DFT results

Within PET-MAD-S 1.6 (machine-learned potential), Ba2Ra4As3I3 (space group P-1) is found to have a formation energy from the elements of -1.7 eV/atom.

NbAl (space group Cm) was studied in LDA (remark: doubtful: it includes the strain energy of another functional's geometry), where its formation energy from the elements equals -0.2 eV/atom.

Within HSE06, V2MoCu (space group Fm-3m) is found to have a formation energy from the elements of 0.2 eV/atom.

Within LDA, Mg3Hg4S5Se2 (space group R3m) (remark: doubtful: it includes the strain energy of another functional's geometry) is found to have a formation energy from the elements of -0.7 eV/atom.

Within r²SCAN+rVV10, VPd2Au (space group P4/mmm) (remark: doubtful: it includes the strain energy of another functional's geometry) is found to have a formation energy from the elements of -0.2 eV/atom.

Within HSE06, half-Heusler CuMgBi (space group F-43m) is found to have a formation energy from the elements of -0.2 eV/atom.

Within HSE06, Zr4AuAg (space group P4/mmm) is found to have a formation energy from the elements of -0.3 eV/atom.

Within HSE06, ZrAg5O3 (space group P31m) is found to have a formation energy from the elements of -0.8 eV/atom.

ZrTi2VGe2 (space group P4mm) was studied in PET-OMat-S (machine-learned potential), where its formation energy from the elements equals -0.5 eV/atom.

CaMgScWO6 (space group Cm) was studied in PBEsol, where its formation energy from the elements equals -2.8 eV/atom.

Ba2NF (space group R-3m) was studied in PBEsol, where its formation energy from the elements equals -1.8 eV/atom.

Within OFR2, CsRbK2Se2 (space group P4mm) is found to have a formation energy from the elements of -1.1 eV/atom.

Within r²SCAN+SOC, Cs2MgPbSe4 (space group I-42m) is found to have a formation energy from the elements of -1.1 eV/atom.

Within PBEsol, CuBi2CrO6 (space group C2/m) (remark: doubtful) is found to have a formation energy from the elements of -1.3 eV/atom.

Na3AgBr3I (space group Cm) was studied in PET-OMat-S (machine-learned potential), where its formation energy from the elements equals -1.3 eV/atom.

Within PBEsol, LuNi4Sn (space group F-43m) is found to have a formation energy from the elements of -0.4 eV/atom.